Cu2InAlO4 [C2/m] by GGA-PBEsol → computed smallest direct gap 1.176 eV
Cu3PS4 [Pmc21] by PET-OMAD-S (machine-learned potential) → formation energy -0.2 eV/atom